{"compound": "free-standing ZrO2 slab (parent phase: tetragonal P42/nmc, orientation: (101), cation layers: 6)", "system": "indices referred to a 3.6 × 3.6 × 5.2 Å cell, clean surfaces, 1 Ca substituting for Zr and 1 O vacancy per 45 Å² surface cell, dopants in the second cation layer from the surface", "method": "r2SCAN on r2SCAN+rVV10 geometries", "remark": "the same calculation in r2SCAN+rVV10 missed its lab check; the doped film is only metastable with the dopants in the middle; includes a rearrangement of a face with the dopants in the middle", "ΔE_seg(Ca) relative to the middle of the film, < 0 if favorable [eV per Ca]": -0.819}